1. amorphous phase of GeO2, one Ar atom: r2SCAN+rVV10 (remark: not checked against measurements; a learned potential made the glass) median permeation activation energy EP (5 cells, maximum along the most favorable pathway through the glass, measured from the free gas) 0.94 eV, activation energy for permeation with ZPE correction (peak of the most favourable route through the glass, measured from the free gas, median across 5 cells) 0.96 eV, activation energy for diffusion, from the most stable site to the top of the easiest path through the glass (median of 5 cells) 1.20 eV, ZPE-corrected diffusion barrier (highest point on the lowest-barrier path through the glass, relative to the most stable site, median of 5 cells) 1.22 eV
2. borosilicate glass with four B to 15 Si (modelled as Si30B8O72), one N2 molecule: r2SCAN+rVV10 (remark: not checked against measurements; the glass is a bond-switching model) median permeation activation energy EP (5 cells, maximum along the most favorable pathway through the glass, measured from the free gas) 0.70 eV, activation energy for permeation with ZPE correction (peak of the most favourable route through the glass, measured from the free gas, median across 5 cells) 0.74 eV, activation energy for diffusion, from the most stable site to the top of the easiest path through the glass (median of 5 cells) 1.00 eV, ZPE-corrected diffusion barrier (highest point on the lowest-barrier path through the glass, relative to the most stable site, median of 5 cells) 1.02 eV
3. amorphous phase of GeSe, one N2 molecule: rev-vdW-DF2 on r2SCAN+rVV10 geometries (remark: not checked against measurements; a learned potential made the glass; in some cells a lower path may be missing, or the top is approximate, as no saddle converged, or the barrier is only a lower bound for its path) median permeation activation energy EP (5 cells, maximum along the most favorable pathway through the glass, measured from the free gas) 1.38 eV, activation energy for diffusion, from the most stable site to the top of the easiest path through the glass (median of 5 cells) 1.37 eV
4. amorphous phase of InGaZnO4, one Kr atom, at one cell's bottleneck, in a ring of 3 Ga, 2 In, 1 Zn and 6 O atoms, centred 0.95 Å from the nearest atom of the undisturbed glass, closest contact Kr to Zn 2.45 Å: PBE0-D3(BJ) on r2SCAN+rVV10 geometries (remark: not checked against measurements; a learned potential made the glass; bonds of the glass change; one of the path's saddles is unconfirmed, so the barrier may be too low; a lower path may be missing) percolation barrier for permeation through the glass, measured from the free gas 4.22 eV